{"compound": "Pt6Si5", "space_group": "P21/m", "system": "(20-1) surface", "method": "RPBE", "work function Φ [eV]": 4.8}
{"compound": "Ti-Ni-Zn compound Ti3Ni2Zn3", "space_group": "P4/mmm, no. 123", "method": "r2SCAN", "K_0 [GPa]": 127}
{"compound": "Ta-W compound Ta4W", "space_group": "I4/m, no. 87", "system": "(310) slab", "method": "r2SCAN", "work function Φ [eV]": 4.8}
{"compound": "gallium tin antimonide (GaSn2Sb)", "space_group": "I-42d, no. 122", "system": "(001) slab", "method": "r²SCAN+rVV10", "γ_surf [J/m^2]": 0.7}